Computed values

H_i near the SiO2/Si-strained Si0.75Ge0.25(110) interface, 0.6 Å into the Si0.75Ge0.25 from interface 2, 2 Si neighbours at charge +1, 1 Si at charge -1 | r²SCAN (remark: one site in one model; shallow levels aren't counted) | charge state with minimum formation energy at the Si0.75Ge0.25 VBM: 1 e | q (E_F at Si0.75Ge0.25 CBM): -1 e